## Li₂MnCoAs₂ [P4̄m2]
LDA results
remark: doubtful
computed bandgap energy: 0.0 eV

## stage-1 LiC₆, (101̄0) surface plane, 3.7-Å-thick slab
PBEsol results
specific surface energy: 3.9 J m-2

## Sn2S3Se [Pmc21], sheet, 2 layers
revTPSS results
remark: doubtful
electron affinity χ: 5.5 eV

## Ru₄GeSi₃ [R3]
HSE06@PBE results
computed widest band gap in the vicinity of the Fermi level: 0.686 eV
computed energy separation between the highest filled and lowest empty states: 0.686 eV

## Cu₃TaSeS₃ [R3m]
r2SCAN results
remark: doubtful: it includes the strain energy of another functional's geometry
enthalpy of mixing ΔH_mix from the P4̄3m end members Cu₃TaS₄ and Cu₃TaSe₄: -2.507 meV atom⁻¹

## V2CoNiSi2 [P-4m2], Nb substituting for V, 1 in 8
PBE results
remark: doubtful
DOS within ~0.4 eV of EF: 0.699 states/eV per atom
spin polarization near the Fermi level: 43.55 %

## CdHg3Te4 [Pmm2], Li substituting for Hg (site 1 of 4), 1 in 12
PBEsol results
remark: doubtful
energy of substitution: -0.8 eV

## VWSi2C4 [P3m1]
r2SCAN results
DOS within ~0.4 eV of EF: 0.428 states/eV per atom

## CaCuP [P63/mmc]
r2SCAN results
remark: doubtful
DOS within ~0.4 eV of EF: 0.082 states/eV per atom

## beta-ruthenium tetraphosphide [P1̄], (001) surface plane, 11.7-Å-thick slab
r2SCAN results
remark: doubtful: it includes the strain energy of another functional's geometry
specific surface energy: 1.5 J m-2

## In₃Ga₃S₂Se₄ [Cm]
PBE+D3 results
conduction-band effective mass: 0.11 m_e

## PdPb₂ [I4/mcm], (101) surface plane, 4.5-Å-thick slab
PBE results
work function: 4.0 eV

## GeSi₃ [Pmma]
PBEsol results
V/N: 21 A^3/atom

## Ta₂NbC₃ [P3̄m1]
r2SCAN results
DOS within ~0.2 eV of EF: 0.292 states/eV per atom

## TiSiC₂ [P3m1], (112̄0) surface plane, 8.1-Å-thick slab
PBEsol results
specific surface energy: 2.1 J m-2

## tin antimonide [I4̄m2]
AM05 results
DOS within ~0.2 eV of EF: 0.520 states/eV per atom

## GeSi₉ [I4̄]
PBEsol results
computed widest band gap in the vicinity of the Fermi level: 0.451 eV
computed energy separation between the highest filled and lowest empty states: 0.451 eV

## AgTe₂Se [I4/mmm]
revPBE+D3(BJ) results
E_form: 0.0 eV per atom

## half-Heusler ScPtSb [F4̄3m], Au on the Pt site, substitution level 1/8
MACE-MPA-0 (machine-learned potential) results
energy of substitution: 1.5 eV

## B20 RhSn, (001) surface plane, 5.1-Å-thick slab
optB88-vdW results
remark: doubtful: it includes the strain energy of another functional's geometry
specific surface energy: 0.9 J m-2

## Ga₃Al₂P₄As [Imm2], (100) surface plane, 5.9-Å-thick slab
HSE06@PBE results
electron affinity χ: 4.8 eV

## GaAlSb₂ [P3m1], neutral Al vacancy defect (site 3 of 3), simulation box of 36 atoms
RPBE results
largest single-site spin moment (m_max): 0.096 μB

## Pd₄GeSi₃ [R3]
r2SCAN results
DOS within ~0.4 eV of EF: 0.342 states/eV per atom

## orthorhombic nickel monogermanide, (010) surface plane, 3.4-Å-thick slab
LDA results
DOS within ~0.4 eV of EF: 0.652 states/eV per atom

## InAlS₃ [P6₃/mmc], neutral In vacancy defect, simulation box of 30 atoms
PBE results
remark: doubtful: the moment doesn't fit the electron count, so bands are partly filled on this k-mesh
total spin magnetic moment of the cell: 1.358 μB
largest single-site spin moment (m_max): 0.179 μB

## CsRbH₂ [R3̄m], (112̄0) surface plane, 11.0-Å-thick slab
PBE results
electron affinity χ: 1.0 eV

## YAl2 [Fd-3m], Ge substituting for Al, 1 in 16
revTPSS results
DOS within ~0.4 eV of EF: 0.468 states/eV per atom

## KMgScN2 [P-4m2], neutral Mg vacancy, 40-atom cell, from the pure elements
optB88-vdW results
remark: doubtful: it includes the strain energy of another functional's geometry
formation enthalpy: 4.4 eV

## TaSnSe₄ [P2/m]
rev-vdW-DF2 results
mean interlayer distance: 5.999 Å

## HgGeSb₂ [R3m]
PBEsol results
cell parameter a: 4.490 Å
cell parameter along the c axis: 21.75 Å

## NiAg2Cu2Al5 [Cm]
MACE-MPA-0 (machine-learned potential) results
bulk modulus K: 103 GPa

## Al₂AsSb [P3m1], (112̄0) surface plane, 6.3-Å-thick slab
PBEsol results
avg. NN distance rNN: 2.496 Å
film thickness t from the outermost nuclear positions: 4.889 Å
shortest interatomic distance d_min: 2.422 Å